First-principles data

InGaZnO4 (amorphous), In atom (bonded to 6 O; 2.79 Å from the defect) at interstitial H (charge +1; as a hydroxyl; nearest metals Ga at 2.3 Å, Zn at 2.4 Å, Zn at 2.6 Å, In at 2.8 Å and In at 2.8 Å)
functional: LAK on r2SCAN geometries
remark: such values missed their lab check, which had only other elements; a learned potential made the glass; includes a lasting rearrangement of the glass; the sign means little, as η is near 1
¹¹⁵In NMR quadrupolar coupling parameter C_Q: 141 MHz

amorphous phase of In-Ga-Zn-O with 3:1:2 cation stoichiometry, In atom (bonded to 5 O; 3.91 Å from the defect) at an O vacancy holding one H (charge +1; as H on metal; the missing O was bonded to 2 In and 1 Ga; nearest metals In at 2.0 Å, In at 2.4 Å, Ga at 2.4 Å, Ga at 3.2 Å and Zn at 3.5 Å)
functional: r2SCAN
remark: such values missed their lab check, which had only other elements; a learned potential made the glass; the sign means little, as η is near 1
¹¹⁵In NMR quadrupolar coupling parameter C_Q: 141 MHz
electric field gradient asymmetry parameter: 0.97

amorphous In-Zn oxide (In:Zn = 1:3), In atom (bonded to 5 O at 2.08 to 2.31 Å), defect-free, quenched sample 3
functional: r2SCAN
remark: such values missed their lab check, which had only other elements; a learned potential made the glass
¹¹⁵In NMR quadrupolar coupling parameter C_Q: 259 MHz
electric field gradient asymmetry parameter: 0.75

In2O3 (amorphous), In atom (bonded to 5 O; 3.45 Å from the defect) at interstitial H (charge -1; as H on metal; nearest metals In at 1.8 Å, In at 1.9 Å, In at 2.8 Å, In at 2.9 Å and In at 3.5 Å)
functional: HSE06 on r2SCAN geometries
remark: such values missed their lab check, which had only other elements; a learned potential made the glass; usually not the lowest form at this charge
¹¹⁵In NMR quadrupolar coupling parameter C_Q: -143 MHz

amorphous In-Zn-O with In:Zn = 2:1, In atom (with a share of the trapped electrons; neighbours O at 2.03, 2.18, 2.18 and 2.39 Å; nearest metal In at 2.83 Å; 1.65 Å from the defect) at an O vacancy (charge 0; the missing O was bonded to 3 In; nearest metals In at 1.6 Å, In at 2.0 Å, In at 2.3 Å, In at 3.6 Å and In at 3.6 Å)
functional: LAK on r2SCAN geometries
remark: such values missed their lab check, which had only other elements; a learned potential made the glass; it may ionize in a larger cell
¹¹⁵In NMR quadrupolar coupling parameter C_Q: -239 MHz
electric field gradient asymmetry parameter: 0.56

amorphous phase of In-Ga-Zn-O with 10:1:1 cation stoichiometry, In atom (bonded to 5 O; 2.71 Å from the defect) at interstitial H (charge +1; as a hydroxyl; nearest metals In at 2.6 Å, In at 2.7 Å, In at 2.7 Å, Ga at 2.9 Å and In at 3.0 Å)
functional: HSE06 on r2SCAN geometries
remark: such values missed their lab check, which had only other elements; a learned potential made the glass
¹¹⁵In NMR quadrupolar coupling parameter C_Q: -204 MHz

amorphous In-Ga-Zn oxide (In:Ga:Zn = 4:2:3), In atom (bonded to 5 O and 1 H; to 5 O without the defect; 2.25 Å from the defect) at an O vacancy holding two H (charge +2; as one H on metal and a hydroxyl; the missing O was bonded to 3 In; nearest metals In at 2.1 Å, In at 2.5 Å, Zn at 2.8 Å, In at 2.9 Å and Zn at 3.4 Å)
functional: LAK on r2SCAN geometries
remark: such values missed their lab check, which had only other elements; a learned potential made the glass
¹¹⁵In NMR quadrupolar coupling parameter C_Q: -335 MHz

amorphous phase of In-Ga-Zn-O with 1:3:2 cation stoichiometry, In atom (bonded to 6 O at 2.10 to 2.30 Å), undefected host, quenched structure no. 5
functional: HSE06 on r2SCAN geometries
remark: such values missed their lab check, which had only other elements; a learned potential made the glass
¹¹⁵In NMR quadrupolar coupling parameter C_Q: -155 MHz

amorphous phase of In-Ga-Zn-O with 2:1:1 cation stoichiometry, In atom (bonded to 6 O; 3.12 Å from the defect) at interstitial H (charge +1; as a hydroxyl; nearest metals Ga at 2.3 Å, Zn at 2.5 Å, In at 2.7 Å, Ga at 2.7 Å and Zn at 2.8 Å)
functional: LAK on r2SCAN geometries
remark: such values missed their lab check, which had only other elements; a learned potential made the glass
¹¹⁵In NMR quadrupolar coupling parameter C_Q: -176 MHz